[HSE06] hafnium zirconate (Pc), fluorine atom occupying an oxygen lattice site neighboring a scandium atom occupying a hafnium lattice site, polar orthorhombic phase, Hf and Zr in alternate (001) planes, charge -1, spin 1/2, on the O site with 2 Hf and 1 Zr at a mean 2.11 Å, about C1 symmetry, nucleus: Sc with 6 O at 2.11 to 2.34 Å and 1 F at 2.13 Å, part of the defect, 3.97 Å from the atom with the most spin (remark: transition-metal guests' couplings missed their lab check): isotropic ⁴⁵Sc hyperfine coupling a = 0.62 MHz, axial ⁴⁵Sc hyperfine coupling b (A∥ = a + 2b) = 0.27 MHz
[HSE06] 4H-carborundum, magnesium atom occupying a silicon lattice site neighboring a scandium atom occupying a silicon lattice site, 4H polytype, charge -1, spin 1, on the hexagonal site of Si and the quasi-cubic site of Si, about C1 symmetry, nucleus: Sc with 4 C at 2.10 to 2.18 Å, part of the defect, 2.1 Å from the atom with the most spin (remark: transition-metal guests' couplings missed their lab check; the ground state is unsure): isotropic ⁴⁵Sc hyperfine coupling a = 22.4 MHz, axial ⁴⁵Sc hyperfine coupling b (A∥ = a + 2b) = 14.0 MHz